SCAN predicts that AuCd (Pm3̄m) (in the AuZn lattice) has a computed electronic band gap of 0.00 eV.
DFT-HSE06 gives CsCl-type BeTi a computed electronic band gap of 0.00 eV.
WC predicts that BaSrHfTiO₆ (F4̄3m) ((001) plane strained biaxially by -0.75%) has a computed electronic band gap of 2.47 eV.
PBE0@PBE gives K₃TaNb₂O₉ (Amm2) ((100) plane strained biaxially by +1.5%) a computed electronic band gap of 4.78 eV.
HSE06@PBE gives YLuAl₂O₆ (P3̄m1) ((0001) plane strained biaxially by -0.8%) a computed electronic band gap of 5.43 eV.
DFT-PBE predicts that CaSO₄ (F4̄3m) has a computed electronic band gap of 4.97 eV.
AM05 gives Ga3Al4PAs6 (Cm) a computed electronic band gap of 1.27 eV.
DFT-PBE predicts that La₄Mn₃RuSi₄ (Pmm2) has a computed electronic band gap of 0.00 eV.